Computed values

- amorphous SiOₓ with x = 1.75 (modelled as Si40O70), reaction Si-O + H2 → Si-H + H-O of one molecule with one Si-O bond, at one 1.62 Å bond picked as typical, with the attacked Si bonded to 4 O, and the leaving O to 2 Si at an angle of 125° to the bond, before the molecule comes: r2SCAN+rVV10 (remark: the glass is a bond-switching model) q_Bader(attacked Si) 3.26 e, Bader charge of the leaving oxygen -1.63 e
- one Zr adatom at the A step of Rh(111), the step with a square microfacet: RPBE energy change for attachment to the step from the lower terrace, relative to the terrace site -0.936 eV
- amorphous InGaZnO4 of low density (4.75 g/cm³), In atom (bonded to 5 O; 2.63 Å from the defect) at an O vacancy (charge +2; the missing O was bonded to 1 In, 1 Ga and 2 Zn; nearest metals Zn at 1.9 Å, Ga at 2.2 Å, In at 2.6 Å, Zn at 2.7 Å and Zn at 3.0 Å): DFT-r2SCAN (remark: such values missed their lab check, which had only other elements; a learned potential made the glass; includes a lasting rearrangement of the glass) nuclear quadrupole interaction constant C_Q(¹¹⁵In) 241 MHz, EFG asymmetry parameter η 0.32
- gas-phase ion-pair formation e⁻ + Y(OH)(OiPr)2 → Y(OH)(OiPr)⁺ + OiPr⁻ + e⁻: ωB97M-V//ωB97X-D3(BJ) (remark: not checked against measurements) reaction threshold energy from thermochemistry at 0 K 8.56 eV
- rutile TiO2 (P42/mnm), Cr on Ti's site, net spin 2 μB at charge 0 and 3 μB at charge -1: DFT-r2SCAN (remark: depends on the cell's size) configuration-coordinate difference ΔQ between the q = 0 and q = -1 equilibrium geometries 2.34 amu^½ Å, largest atomic displacement between the 0 and -1 charge states 0.12 Å
- Mg_4 cluster on α-cristobalite SiO₂(101) (2.4 OSiMe3/nm², 2.4 OH/nm²), unreacted with the surface: rev-vdW-DF2 (remark: the same calculation in r2SCAN+rVV10 missed its lab check; the flat form isn't level) energy change on going from the flat-lying to the heaped or upright form -0.45 eV
- I/Ru(101̄0) with 8.7 I atoms nm⁻² adsorbed on the originally clean surface, 0.92 nm² cell: r2SCAN+rVV10 (remark: its electronic state is in doubt; r2SCAN+rVV10's magnetism here may be an artefact; this method missed its lab check on level shifts) work function 4.96 eV, change in surface work function compared with the surface before modification 0.10 eV
- gaseous MoFCl2, name: dichlorofluoromolybdenum: G0W0@ωB97X-D3(BJ)//ωB97X-D3(BJ) (remark: not checked against measurements) binding energy of occupied level 1, counted from the highest, with levels of like energy grouped 9.5 eV, binding energy of occupied level 2, counted from the highest, with levels of like energy grouped 9.6 eV, binding energy of occupied level 3, counted from the highest, with levels of like energy grouped 10.0 eV, binding energy of occupied level 4, counted from the highest, with levels of like energy grouped 12.3 eV, binding energy of occupied level 5, counted from the highest, with levels of like energy grouped 12.6 eV, binding energy of occupied level 6, counted from the highest, with levels of like energy grouped 12.8 eV